crystal & symmetry & functional & result \\
\hline
AgBiBr4 & P2/m & r2SCAN+rVV10 & Ag 4d PDOS per atom integrated over occupied states 9.9; occupied Ag 4d band center relative to the valence band maximum -2.14 eV; Bi 6s PDOS per atom integrated over occupied states 2.0; occupied Bi 6s band center relative to the valence band maximum -10.39 eV; Bi 6p PDOS per atom integrated over occupied states 2.0; Br 4p PDOS per atom integrated over occupied states 5.4 \\
C6H4CdN2O4S3 & P212121 & r2SCAN+rVV10 & N 2p PDOS per atom integrated over occupied states 3.3; occupied N 2p band center relative to the valence band maximum -4.38 eV; H 1s PDOS per atom integrated over occupied states 0.6; occupied H 1s band center relative to the valence band maximum -5.53 eV; S 3p PDOS per atom integrated over occupied states 3.8; occupied S 3p band center relative to the valence band maximum -3.12 eV \\